First-principles data

Compound	Space group	System	Method	Remark	²⁹Si Fermi contact term [MHz]	Anisotropic ²⁹Si hyperfine constant b (A∥ = a + 2b) [MHz]
4H-silicon carbide	-	substitutional Ta on the Si site (Ta_Si), 4H polytype, charge 0, spin 1/2, on the quasi-cubic site of Si, about C1 symmetry, nucleus: Si with 4 C at 1.87 to 1.91 Å, 2.99 Å from the atom with the most spin	PBEsol on HSE06 geometries	not fully relaxed; rough, as it's sensitive to the k-mesh; the isotropic part lacks core polarization	-38.7	-0.71
alpha-quartz silicon dioxide	-	N–Hf complex (N_O–Hf_Si), charge +2, spin 1/2, about C1 symmetry, nucleus: Si with 4 O at 1.58 to 1.74 Å, 2.74 Å from the atom with the most spin	PBEsol on HSE06 geometries	the isotropic part lacks core polarization	6.38	-1.07
Si (silicon)	-	Cr–Zn complex (Cr_i–Zn_Si), charge 0, spin 2, about Cs symmetry, nucleus: Si with 4 Si at 2.33 to 2.41 Å and 1 Cr at 2.55 Å, 2.55 Å from the atom with the most spin	DD-PBE0 on HSE06 geometries	the isotropic part lacks core polarization	8.96	0.83
zinc-blende SiGe	F-43m	Sn on Ge's site next to a vacancy of Si, an ordered alloy, charge -1, spin 1/2, about Cs symmetry, nucleus: Si with 4 Ge at 2.40 to 2.46 Å, 4.54 Å from the atom with the most spin	r²SCAN on HSE06 geometries	sensitive to the k-mesh; the isotropic part lacks core polarization	5.44	1.00
sinoite (disilicon dinitride oxide)	-	P–B complex (P_Si–B_Si), charge -1, spin 1/2, about C1 symmetry, nucleus: Si with 1 O at 1.63 Å and 3 N at 1.71 to 1.73 Å, 4.65 Å from the atom with the most spin	PBEsol on HSE06 geometries	this charge is never the stable one; the isotropic part lacks core polarization	-17.0	-1.48
HfSiO4 (hafnium orthosilicate)	I41/amd, no. 141	vacancy–P complex (V_Hf–P_Si), charge 0, spin 1/2, about C1 symmetry, nucleus: Si with 4 O at 1.61 to 1.70 Å, 1.7 Å from the atom with the most spin	DD-PBE0 on HSE06 geometries	this charge is never the stable one; the isotropic part lacks core polarization	33.0	-0.98
β-silicon nitride	-	Si–Si complex (Si_N–Si_N), charge -1, spin 1/2, on the N site with 3 Si at a mean 1.73 Å and the N site with 3 Si at a mean 1.73 Å, about C1 symmetry, nucleus: Si with 4 Si at 2.17 to 2.25 Å, part of the defect, 2.17 Å from the atom with the most spin	r²SCAN on HSE06 geometries	this charge is never the stable one; the isotropic part lacks core polarization	-7.69	-2.12
ZrSiO4	I41/amd	F on O's site next to La on Zr's site, charge +1, spin 1/2, about C1 symmetry, nucleus: Si with 4 O at 1.60 to 1.65 Å, 1.65 Å from the atom with the most spin	HSE06	the defect's images may have set the spin's place; the isotropic part lacks core polarization	24.4	-0.94
tetragonal germanium oxide	-	vacancy–Si complex (V_Ge–Si_Ge), charge -2, spin 1, about C1 symmetry, nucleus: Si with 6 O at 1.76 to 1.81 Å, part of the defect, 5.4 Å from the atom with the most spin	PBEsol on HSE06 geometries	the isotropic part lacks core polarization	10.8	-0.30
GaP (gallium(III) phosphide)	-	vacancy–Si complex (V_Ga–Si_Ga), charge 0, spin 1, about Cs symmetry, nucleus: Si with 4 P at 2.23 to 2.30 Å, part of the defect, 4.55 Å from the atom with the most spin	PBEsol on HSE06 geometries	the isotropic part lacks core polarization	2.93	0.13